r²SCAN+rVV10 predicts that the (0001) facet of SbS2 [P-3m1] has a work function of 5.63 eV.
DFT (r2SCAN) predicts that the (001) surface of LiBaCu [P4/nmm] has a work function of 2.30 eV.
DFT (r2SCAN) predicts that the (10-12) surface of epsilon-NbN [P63/mmc] has a work function of 3.73 eV. Measurements on NbN (phase not stated) find a work function of 3.92 eV.
DFT (r2SCAN) gives the (10-10) facet of ordered Ta0.5Nb0.5C [P6_3/mmc] a work function of 3.43 eV.
DFT (r2SCAN) gives the (10-11) facet of Sc2Fe3Co [R-3m] a work function of 3.07 eV.
DFT (r2SCAN) gives the (011) facet of ordered TiGe0.25Si0.75 [P2_1/m] a work function of 4.11 eV.
DFT (r2SCAN) predicts that the (10-11) facet of Ta3C [R-3m] has a work function of 4.05 eV.
DFT (r2SCAN) predicts that the (10-10) facet of Zr30NiIn4CBi18 [P31m] (no spin) has a work function of 4.03 eV.
DFT (r2SCAN) gives the (110) facet of orthorhombic BaNi2P4 (no spin) a work function of 2.84 eV.
DFT (r2SCAN) predicts that the (0001) facet of Cs4Sc3O6 [P-31m] has a work function of 2.47 eV.
DFT (r2SCAN) gives the (112) facet of TaInAl2 [I4/mmm] a work function of 4.31 eV.
DFT (r2SCAN) predicts that the (10-10) facet of NbRe2N2 [P6_3/mmc] has a work function of 5.14 eV.
DFT (r2SCAN) gives the (110) facet of Y4WN4 [P4/nmm] a work function of 2.68 eV.
r²SCAN+rVV10 predicts that the (11-23) facet of LaTaC2 [R-3m] has a work function of 2.60 eV.
DFT (r2SCAN) predicts that the (111) surface of Ta2C [Pbcn] has a work function of 3.69 eV.
DFT (r2SCAN) gives the (11-20) facet of Ni2Al2Si [P-3m1] (no spin) a work function of 4.79 eV.